| Formula | Space group | Method | Result |
|---|---|---|---|
| hexagonal niobium diboride | - | r2SCAN meta-GGA | electrical resistivity due to phonon scattering at room temperature in the direction of highest conductivity, calculated with r²SCAN 9.90 μΩ-cm; ρ_max/ρ_min over crystal directions in r2SCAN 1.01; resistivity due to phonon scattering at 77 K, calculated with Ziman's formula 0.94 μΩ-cm; phonon-limited temperature coefficient of resistivity α (r2SCAN, 300 K) 0.44 % per K; Drude relaxation time at room temperature (r2SCAN) 6.6 fs; r2SCAN plasma frequency 8.66 eV |
| La3GaN | R-3c, No. 167 | r2SCAN meta-GGA | electrical resistivity due to phonon scattering at room temperature in the direction of highest conductivity, calculated with r²SCAN 61.99 μΩ-cm; ρ_max/ρ_min over crystal directions in r2SCAN 1.07; electrical resistivity due to phonon scattering at 77 K, calculated with Ziman's formula and the r2SCAN functional 12.69 μΩ-cm; phonon-limited temperature coefficient of resistivity α (r2SCAN, 300 K) 0.354 % per K; Drude relaxation time at room temperature (r2SCAN) 7.6 fs; r2SCAN plasma frequency 3.18 eV |